Computed values

[ωB97X-D3(BJ)] reactant complex of the gas-phase abstraction ScCp2Cl + CH3 → ScCp2 + CH3Cl, 2S+1 = 2: Sc-Cl bond length (bond that breaks during the reaction) = 2.38 Å, Mayer bond order of the Sc–Cl bond broken in the reaction = 0.99, distance between the C and Cl atoms that become bonded in the reaction = 3.37 Å, Mayer bond order of the C–Cl bond formed in the reaction = 0.00
[ωB97X-D3(BJ)] gas-phase ligand exchange ScCp2Cl + Zn(C2H5)2 → Sc(C2H5)Cp2 + Zn(C2H5)Cl: length of the first reactant's scandium–chlorine bond undergoing reaction = 2.37 Å, Mayer bond order (MBO) of the reactive Sc–Cl bond in the first reactant = 1.00, atomic charge of Sc in the first reactant from Hirshfeld population analysis = 0.44 e, internuclear distance of the reacting Zn–C bond in the second reactant = 1.96 Å, Mayer bond order of the reacting Zn-C bond in the second reactant = 0.97, Zn Hirshfeld charge (reactant 2) = 0.48 e